Computed values

| crystal | space group | method | remark | calculated absorption edge offset above Eg [eV] | photon energy at which the direct absorption coefficient reaches 10 μm⁻¹ [eV] | absorption coefficient at 589 nm from direct transitions [per μm] | limiting efficiency of a 0.5-micrometre-thick solar cell based on the direct absorption spectrum [%] |
|---|---|---|---|---|---|---|---|
| UTe2Cl2 | No. 12 | r2SCAN+rVV10 shifted to the HSE06 gap | - | 0.30 | 1.18 | 22 | 13.4 |
| Mg9Si5 | P63/m | r2SCAN shifted to the HSE06 gap | - | 0.95 | 1.36 | 61 | 0.4 |
| Sn2Bi2Te5 | No. 164 | r2SCAN+rVV10 shifted to the HSE06 gap | - | 0.09 | 1.14 | 110 | 21.6 |
| AsTeS3 | No. 14 | r2SCAN shifted to the HSE06 gap+SOC | - | 0.00 | 0.93 | 16 | 11.3 |
| LaWB4 | Pbam | r2SCAN shifted to the HSE06 gap | - | 0.15 | 0.95 | 45 | 10.4 |
| Pr5Si3N9 | Cmce | r2SCAN shifted to the HSE06 gap | 4f levels left out | 0.32 | 3.40 | 0.00 | 4.7 |
| LaSrS2F | No. 129 | r2SCAN shifted to the HSE06 gap | - | 1.74 | 3.54 | 0.45 | 12.5 |
| HfLi2K2S4 | No. 12 | r2SCAN shifted to the HSE06 gap | - | 0.09 | 3.78 | 0.00 | 11.7 |
| ThIn2PbTe4 | No. 10 | r2SCAN shifted to the HSE06 gap+SOC | - | 0.56 | 1.42 | 29 | 6.8 |
| Mn4SrO8 | No. 12 | r2SCAN+U shifted to the HSE06 gap | - | 0.62 | 4.44 | 0.00 | 2.3 |
| TcRb2Br5Cl | No. 107 | r2SCAN+rVV10 shifted to the HSE06 gap | - | 0.26 | 3.00 | 0.00 | 6.3 |
| Ag3Rb2CsSb2 | No. 166 | r2SCAN+rVV10 shifted to the HSE06 gap | - | 0.19 | 2.26 | 5.5 | 22.3 |
| NpPa3Cs2O12 | No. 166 | r2SCAN shifted to the HSE06 gap | - | 0.93 | 3.81 | 0.00 | 0.8 |
| PdRbF4 | No. 15 | r2SCAN shifted to the HSE06 gap | - | 0.25 | 2.77 | 0.00 | 7.8 |
| HgK2Cs2As2 | No. 166 | r2SCAN+rVV10 shifted to the HSE06 gap | - | 0.68 | 2.28 | 2.3 | 15.9 |
| PaLi5Se5 | No. 12 | r2SCAN shifted to the HSE06 gap | - | 0.02 | 2.54 | 0.00 | 13.1 |